[MACE-MPA-0 (machine-learned potential)] YScAlN₃ (C2/m), Al_{Sc} (q = 0) center (site 2 of 2), relative to the pure elements, supercell of 36 atoms: defect formation energy = 1.8 eV
[PET-OMat-S (machine-learned potential)] Ti₄VCrC₄ (C2/m), Cr_{Ti} (q = 0) center (site 1 of 2), relative to the pure elements, supercell of 30 atoms: defect formation energy = 1.0 eV
[LAK] Al₃AsSb₂ (P3m1), Alᵢ (q = 0) center, relative to the pure elements, supercell of 36 atoms (remark: doubtful: it includes the strain energy of another functional's geometry): defect formation energy = 3.4 eV
[GGA-PBE] ScGaAlN₃ (P3m1), Ga_{Al} (q = 0) center, relative to the pure elements, supercell of 24 atoms: defect formation energy = 2.3 eV
[PBE+D3(BJ)] BiSb₃Se₂Te₄ (P1), Bi_{Se} (q = 0) center (next to 1 Bi and 5 Sb), relative to the pure elements, supercell of 30 atoms: defect formation energy = 1.5 eV
[GGA-PBEsol] hafnium zirconate (HfZrO₄) (P2₁/m), Hᵢ (q = 0) center, relative to the pure elements, supercell of 24 atoms: defect formation energy = 2.6 eV
[PET-MAD-S 1.6 (machine-learned potential)] InGaAlAs3 (P3m1), neutral Ga-on-Al antisite, 24-atom cell, from the pure elements: defect formation energy = 0.4 eV
[SevenNet-0+D3(BJ) (machine-learned potential)] AlInGa₂O₆ (R3), In_{Al} (q = 0) center, relative to the pure elements, supercell of 40 atoms: defect formation energy = 4.1 eV
[GGA-PBEsol] Y₃Si₂I (P-3m1), Hᵢ (q = 0) center, relative to the pure elements, supercell of 24 atoms: defect formation energy = -0.4 eV
[SevenNet-0+D3(BJ) (machine-learned potential)] chalcopyrite zinc germanium diarsenide, Va_{Zn} (q = 0) center, relative to the pure elements, supercell of 32 atoms: defect formation energy = 1.2 eV
[SevenNet-l3i5 (machine-learned potential)] cadmium hafnate (CdHfO₃) (R32), Va_{O} (q = 0) center (2-fold site), relative to the pure elements, supercell of 30 atoms: defect formation energy = 5.2 eV
[PET-OMAD-S (machine-learned potential)] Ta3MoSe8 (P1), neutral Ta vacancy (site 1 of 3), 24-atom cell, from the pure elements (remark: doubtful: it includes the strain energy of another functional's geometry): defect formation energy = 4.4 eV